Simulation summary

We ran rev-vdW-DF2 on the band of the bend of NH bonded to Hf and Si (one mode per cell) at the reacting site after the step N-H* + HfCl4 → N-HfCl3* + HCl on (101)-oriented alpha-cristobalite SiO2 with 4.9 surface NH2 sites per nm² (computational cell 1.6 nm² in area) (remark: not checked against measurements; one of several forms of this termination; the product may have lower forms) and found that its per-cell infrared absorption intensity for light polarized normal to the surface is 86 km/mol.

When the band of the Ge-H stretch of GeH bonded to two Ge and two Si (one mode per cell) at the reacting site after the step GeH3* → GeH* + H2(g) (at two bonded surface atoms (Ge-GeH3 and Ge-H)) on (110)-oriented silicon with hydrogen surface termination outside the reaction site (computational cell 1.3 nm² in area) is calculated with r2SCAN+rVV10 (remark: not checked against measurements; this method's intensities are noisy on Si and Ge, and weak ones by twofold or more; the product may have lower forms), the per-cell infrared absorption intensity for light polarized normal to the surface is 4.7 km/mol.

When the band of the N-H stretch of weakly hydrogen-bonded NH2 bonded to Hf and Si (the higher in wavenumber of 2 such; one mode per cell) at the reacting site after the step N-HfCl3* + NH3 → N-HfCl2(NH2)* + HCl (earlier: HfCl4 binds at N-H and loses Cl as HCl) on β-Si3N4(0001) with 6.0 NH2/nm² and 6.0 NH/nm² (computational cell 1.5 nm² in area) is calculated with PBEsol (remark: not checked against measurements; the product may have lower forms), the per-cell infrared absorption intensity for light polarized normal to the surface is 17 km/mol.

When the band of the bend of OH bonded to Hf (mixed with the torsion of OH bonded to Hf; the higher in wavenumber of 2 such; one mode per cell) at the reacting site after the step Mo(CO)6 → Mo(CO)5* + CO on hydroxylated m-HfO2(-111) with 2.3 terminal and 2.3 bridging OH groups per nm² (computational cell 1.3 nm² in area) is calculated with r2SCAN+rVV10 (remark: not checked against measurements; the product may have lower forms), the per-cell infrared absorption intensity for light polarized normal to the surface is 13 km/mol.

When the band of the Hf-Cl stretch of Cl bonded to Hf (one mode per cell) at the reacting site after the step O-H* + O-HfCl3* → (O)2HfCl2* + HCl (earlier: HfCl4 binds at O-H and loses Cl as HCl) on hydroxylated (0001) surface of α-Al2O3 at a bridging OH coverage of 15.3 nm⁻² (computational cell 1.4 nm² in area) is calculated with r2SCAN+rVV10 (remark: not checked against measurements; the product may have lower forms; less sure, as it couples to atoms that were held), the per-cell infrared absorption intensity for light polarized normal to the surface is 12 km/mol.

When the band of the antisymmetric Ge-H stretch of GeH3 bonded to Ge (2 modes per cell) at the reacting site before the step GeH3* → GeH* + H2(g) (at two bonded surface atoms (Ge-GeH3 and Ge-H)) on (110)-oriented germanium with hydrogen surface termination outside the reaction site (computational cell 1.4 nm² in area) is calculated with r2SCAN+rVV10 (remark: not checked against measurements; this method's intensities are noisy on Si and Ge, and weak ones by twofold or more), the per-cell infrared absorption intensity for light polarized normal to the surface is 0.8 km/mol.

We ran PBEsol on the band of the antisymmetric C-H stretch of CH3 bonded to Si (the lower in wavenumber of 2 such; 2 modes per cell) at the reacting site after the step SiMe3(NMe2) → SiMe3* + NMe2* on bare AlN(10-10) (computational cell 0.9 nm² in area) (remark: not checked against measurements; the product may have lower forms; rough, from few k-points) and found that its IIR per cell (in-plane, x + y) is 18 km/mol.